Calculated properties

Crystal  Space group  Case  Method  Remark  Result
Al4Ga2S3Se9Tl6  No. 8  -  PBE+D3(BJ)  -  hole effective mass (harmonic mean over directions) 0.976 m₀; excess enthalpy over a mechanical mixture of P3m1 Tl2Ga2SSe3 and P3m1 Tl2Al2SSe3 -5.634 meV/atom
F6KMn2Rb  No. 225  -  PBEsol  not the ground state; doubtful  hole effective mass (harmonic mean over directions) 1.098 m₀
LiNbO3  No. 12  -  LDA  doubtful  hole effective mass (harmonic mean over directions) 1.351 m₀
Cd2Cl6Hg  No. 12  -  PBE+D3(BJ)  doubtful  hole effective mass (harmonic mean over directions) 1.605 m₀
Li2CdGeO4  C2221  -  LDA  doubtful  hole effective mass (harmonic mean over directions) 2.778 m₀
CdO7Si2Sr2  No. 113  -  r²SCAN  -  hole effective mass (harmonic mean over directions) 2.586 m₀
Hf3ZrSe6S2  -  sheet  PBEsol  -  hole effective mass (harmonic mean over directions) 0.181 m₀
InGa2Se2S  Cm  sheet, 2 layers  PBE+D3(BJ)  -  hole effective mass (harmonic mean over directions) 4.208 m₀
Ga5P2As2Sb  I-4m2  -  PBE  -  hole effective mass (harmonic mean over directions) 0.108 m₀
In2N5Sc3  No. 12  -  PBEsol  doubtful  hole effective mass (harmonic mean over directions) 0.776 m₀
Sn2ZrPtS4Se4  -  sheet  LDA  -  hole effective mass (harmonic mean over directions) 0.430 m₀
O6SnSr2Ti  No. 225  -  PBE  doubtful  hole effective mass (harmonic mean over directions) 1.146 m₀
Li4PSb3Zn4  No. 215  -  PBEsol  -  hole effective mass (harmonic mean over directions) 0.111 m₀; VRH shear modulus G 33.42 GPa; E_VRH 82.33 GPa; highest Γ-point phonon frequency of the simulation cell 346.8 cm^-1; excess enthalpy over a mechanical mixture of F-43m LiZnP and F-43m LiZnSb 26.12 meV/atom; Poisson's ratio (Hill) 0.232
AlInO3  No. 161  -  LDA  -  hole effective mass (harmonic mean over directions) 2.620 m₀
Ca12Ge3O4Si  No. 25  -  rSCAN  -  hole effective mass (harmonic mean over directions) 0.091 m₀
Al3AsGa2Sb4  No. 44  -  PBE  -  hole effective mass (harmonic mean over directions) 0.090 m₀; VRH shear modulus G 30.45 GPa; E_VRH 76.00 GPa; Poisson's ratio (Hill) 0.248; Vickers hardness H_V from an empirical formula 4.598 GPa